DFT results

| Formula | Functional | Remark | Result |
|---|---|---|---|
| LaPt2(111) on BaSe(100) | r2SCAN+rVV10 | this method failed a lab check: work of separation | work of separation W_sep 1.16 J/m2 |
| Sc2Si2O7(110) on Ba3W2O9(11-23) | r2SCAN+rVV10 | - | work of separation W_sep 0.925 J/m2; minimum distance across the interface d_min 2.02 Å; interface dipole 0.798 eV |